DFT results

## Si(111) with one H on each top Si atom, etch step (*Si)SiH2(OH) + HF(g) + H2O(g) → *SiH + H2O(g) + SiH2F(OH)(g) (HF breaking the last Si-Si back bond, with H2O as the proton's relay), lateral cell area of 1.15 nm²
ωB97M-V//r2SCAN+rVV10 results
remark: r2SCAN+rVV10 missed its lab check on barriers
barrier height measured from the adsorbed state: 1.39 eV
TS energy relative to separated reactants: 0.51 eV
Ea,rev (from the adsorbed products): 2.25 eV

## α-cristobalite SiO2(101) with 4.9 single silanols per nm², etch step (*O)3SiF + CH2F2(g) → (*O)2SiF2 + *OCH2F (CH2F2 breaking the Si-O back bond), 1.63 nm² cell
HSE06-D3(BJ)//r2SCAN+rVV10 results
remark: r2SCAN+rVV10 missed its lab check on barriers
barrier height measured from the adsorbed state: 2.94 eV
TS energy relative to separated reactants: 2.59 eV
activation energy of the reverse reaction: 2.22 eV